DFT results

Compound & Space group & Theory & Result \\
\hline
P12 Ru19 Sm5 & P$\bar{6}$2m & r2SCAN & bulk modulus 219 GPa \\
Ag4GeSb3Te8 & R-3m & r2SCAN+rVV10 & mean interband ε2 from 800 to 2500 nm 19 \\
Ca1 Mo2 O8 Y1 & I$\bar{4}$ & r2SCAN+U & mean Bader basin volume (Ca) 11.3 Å³; mean Bader basin volume (Y) 12.0 Å³; mean Bader basin volume (Mo) 10.1 Å³; mean Bader basin volume (O) 13.5 Å³ \\
HfRh & Pnma & r2SCAN & resistivity times mean free path along worst axis 29.6 ×10⁻¹⁶ Ω m² \\